DFT results

PBEsol ΔSCF on r2SCAN+rVV10 geometries gives a C atom (in a molecule with no bond to the surface; bonded to 3 C and Hf; one of 2 alike) of intact adsorbed Hf(MeCp)2Me(OMe) on amorphous SiO$_2$ with a surface Si-CH$_3$ density of 4.1 nm⁻² (adsorption density 0.69 nm⁻²) (remark: its lab check passed, but had no case like this; one small patch, and a learned potential made the glass) a core-level C 1s binding energy (from the vacuum level of the adsorbate-free surface, calibrated to one measured line) of 289.22 eV.